YFePdGe2 (I-4m2) by r2SCAN -> mean Bader basin volume (Y) 15.8 Å³, mean Bader basin volume (Fe) 13.6 Å³, mean Bader basin volume (Pd) 19.6 Å³, mean Bader basin volume (Ge) 19.5 Å³
K2Ir(NH3)Cl5 (#62) by r2SCAN -> formation energy -1.20 eV per atom
La5Sc4Ag4 (I4/m) by r2SCAN -> volume 28.1 Å³ per atom
NaTiO(PO4) (#33) by r²SCAN shifted to the HSE06 gap -> onset of direct absorption at 1 per μm 5.07 eV, calculated onset above band gap 0.03 eV, onset of direct absorption at 10 per μm 5.13 eV, direct absorption at 589 nm 0.00 per μm, efficiency of an ideal solar cell 0.5 μm thick by direct absorption 0.0 %
CN5S5O3F (#2) by r²SCAN+rVV10 -> nearest neighbours (C–O) 1.22 Å, nearest neighbours (C–N) 1.34 Å, nearest neighbours (S–O) 1.43 Å, nearest neighbours (N–S) 1.55 Å, nearest neighbours (S–F) 1.60 Å
manganese scandium chromium selenide MnScCr2Se6 (#146) by HSE06 -> calculated band gap 0.00 eV
Y6SiP2Se3 (#12) by r2SCAN -> field gradient Vzz (Si) 0.11 ×10²¹ V/m², field gradient's asymmetry (Si) 0.51, field gradient Vzz (P) 0.47 ×10²¹ V/m², field gradient's asymmetry (P) 0.50
lanthanum rhodium arsenide LaRh2As2 (#139) by r2SCAN -> volume 19.1 Å³ per atom
rubidium bismuth fluoride Rb2BiF6 (#14) by r2SCAN -> mean Bader basin volume (Rb) 26.4 Å³, mean Bader basin volume (Bi) 14.6 Å³, mean Bader basin volume (F) 18.1 Å³
tungsten nickel phosphide W3NiP4 (#6) by r2SCAN -> elastic constant (C44) 96.9 GPa, elastic constant (C55) 105 GPa, elastic constant (C66) 146 GPa, elastic constant (C15) 7.1 GPa, elastic constant (C25) -6.1 GPa, elastic constant (C35) -5.0 GPa
Zr-V-Cr compound ZrVCr (#74) by r2SCAN -> permittivity at 633 nm (ε1) -7.6, permittivity at 633 nm (ε2) 30
Ca-Pd-Au-In compound Ca2Pd3AuIn2 (#156) by r2SCAN -> absorption of a small sphere in water (400 to 700 nm) 33 μm²/μm³, absorption of a small sphere in water (700 to 1350 nm) 4.3 μm²/μm³
Hf-Nb-Ag compound HfNbAg (#129) by r2SCAN -> mean Bader charge (Hf) 1.01 e, mean Bader charge (Nb) -0.27 e, mean Bader charge (Ag) -0.74 e
zirconium tungsten aluminum carbide Zr2W4Al3C3 (#15) by r2SCAN -> formation energy -0.41 eV per atom
LuIn2Sn (P4/mmm), 119Sn Mössbauer spectrum by r2SCAN -> isomer shift against CaSnO3 or SnO2 (Sn) 2.35 mm/s, quadrupole splitting (Sn) -1.75 mm/s, field gradient Vzz (Sn) 21.1 ×10²¹ V/m², field gradient's asymmetry (Sn) 0.00
LiGeSbO5 (#15) by r2SCAN -> electrons per atom (filled shells, Sb 5p) 1.1, band centre from the valence band top (filled shells, Sb 5p) -4.72 eV, electrons per atom (filled shells, O 2p) 5.1, band centre from the valence band top (filled shells, O 2p) -2.23 eV